1. Cu2GaAlO4 [P-3m1], Zn_Al defect, doped at 1 in 4, biaxially strained by -1.2% in the (0001) plane: PBEsol largest local spin magnetic moment μ_spin 0.096 Bohr magnetons
2. LiGeSi [R3m], (11-20) surface, 9.7 Å film: RPBE+D3 E_vac − E_F 4.1 eV